Computed values

gas-phase dissociation TeH(OEt) → TeH + OEt by r2SCAN-D4//ωB97X-D3(BJ) (remark: not checked against measurements; a structure keeps a stray imaginary mode) → bond cleavage energy at 0 K 1.82 eV
the gas-phase dissociation AlMe2(acac) → AlMe2 + acac, acac: acetylacetonato by ωB97M-V//ωB97X-D3(BJ) (remark: not checked against measurements) → bond cleavage energy at 0 K 5.99 eV
dissociation of GeCl3(OAc) into GeCl2(OAc) and Cl in the gas phase by B2GP-PLYP-D3(BJ)//ωB97X-D3(BJ) (remark: not checked against measurements) → bond cleavage energy at 0 K 3.77 eV
gas-phase dissociation EtNH2 → NH2CH2CH2 + H, parent molecule: ethylamine by ωB97M-V//ωB97X-D3(BJ) (remark: not checked against measurements) → bond cleavage energy at 0 K 4.30 eV